DFT results

Compound & Space group & Case & Method & Result \\
\hline
platinum phosphide (PtP) & No. 166 & -4.5% biaxial strain in the (0001) plane, other dimensions held & PET-MAD-S 1.6 (machine-learned potential) & total energy per atom referenced to zero strain 94.33 meV per atom; ⟨σ$_∥$⟩ (tension positive) -22.64 GPa \\
niobium molybdenum carbide (NbMo$_2$C$_2$) & No. 166 & - & r2SCAN+rVV10 & density of states N(E) averaged over approximately E$_F$ ± 0.2 eV 0.490 states/eV per atom \\
Cd$_4$S$_3$Se$_3$Sn$_2$ & No. 8 & - & DFT-PBEsol & ΔE$_f$ -0.49 eV per atom \\
Ag$_3$Cd$_2$O$_6$P & No. 12 & - & MACE-MPA-0 (machine-learned potential) & K$_0$ 113 GPa \\